| Compound | Case | Functional | Remark | Areal density of H(film)–Ir(electrode) contacts [per nm²] | Shortest contact distance between film H and electrode Ir atoms [Å] | Average H(film)–Ir(electrode) contact distance [Å] | Areal density of O(film)–Ir(electrode) contacts [per nm²] | Shortest contact distance between film O and electrode Ir atoms [Å] | Average O(film)–Ir(electrode) contact distance [Å] |
|---|---|---|---|---|---|---|---|---|---|
| short-circuited Ir(111)/Hf0.5Zr0.5O2(111)/Ir(111) capacitor with the film in the ferroelectric Pca2_1 phase | 6 cation planes thick, ordered alloy, fcc Ir strained to fit the film, abrupt single-domain model, polarization counted from cubic fluorite, with 1/2 H added for each outermost cation at its top interface, polarized toward the top interface, at the interface that the polarization points toward | r²SCAN+rVV10 | not checked against measurements | 4.4 | 1.60 | 1.61 | 6.6 | 2.07 | 2.13 |